* bond-breaking step that turns adsorbed AlClF2 into adsorbed AlF2 plus chlorine adatom on Al/Ru-terminated RuAl(110): harmonic transition-state theory on rev-vdW-DF2 (remark: this method missed its lab check on barriers) log10 k_f(200 °C) in s⁻¹ 11.5, log10 k_f(300 °C) in s⁻¹ 11.7, log10 k_f(400 °C) in s⁻¹ 11.9, log10 of the backward rate constant in site⁻¹ s⁻¹ at 300 °C and unit coverages 11.5, log10 of the reactive sticking coefficient at 300 °C 0.0
* reaction Rh(EtCp)(cod)* + O* → Rh(cod)* + cyclo[C(CH2CH3)CH(O)CHCHCH]* on Rh(100), cod: 1,5-cyclooctadiene: harmonic transition-state theory on optB88-vdW//rev-vdW-DF2 (remark: the same calculation in rev-vdW-DF2 missed its lab check on barriers; an adsorbed state has a lower form, perhaps behind a barrier; only an estimate, as no saddle converged) lg(k_f/s⁻¹) at 200 °C, site-normalised, unit coverages 5.2, lg(k_f/s⁻¹) at 300 °C, site-normalised, unit coverages 6.5, lg(k_f/s⁻¹) at 400 °C, site-normalised, unit coverages 7.5